Simulation summary

When NaCaSb in F-43m is calculated with r2SCAN50, the theoretical band-gap energy is 4.10 eV. We ran hybrid DFT (HSE06) on Li2Ba2SbBi in P-6m2 (+4.5% shear strain between [0001] and [11-20]) and found that its theoretical band-gap energy is 1.15 eV. We ran WC on SnAu2SbBi2 in Cm and found that its theoretical band-gap energy is 0.00 eV. We ran hybrid DFT (HSE06) on Rb2NaSbO4 in I-4 and found that its theoretical band-gap energy is 4.44 eV.